Within DFT-LDA, Rb2CaMgAs2 (P-4m2) (on the lattice of Rb2CaMgSb2) is found to have a computed min. direct gap of 0.748 eV.

Within vdW-DF-C09, BI3 (P6_3/m) (at 4 GPa) is found to have a computed min. direct gap of 1.949 eV.

NaCaTeI (R3m) was studied in PBEsol0, where its computed min. direct gap equals 3.974 eV.

Sr2CAs2ClBr (Cm) was studied in GGA-PBEsol, where its computed min. direct gap equals 1.248 eV.

Within HSE, Ca2SnS3 (P-3m1) is found to have a computed min. direct gap of 2.279 eV.

Within DD-RSH-CAM, In2AlP2As (I-4m2) (at 1 GPa) is found to have a computed min. direct gap of 1.688 eV.

Within HSE, Rb2PtP2 (Cmcm) (on the lattice of Cs2PtP2) is found to have a computed min. direct gap of 1.732 eV.

LiIBr2 (R-3m) was studied in HSE, where its computed min. direct gap equals 1.828 eV.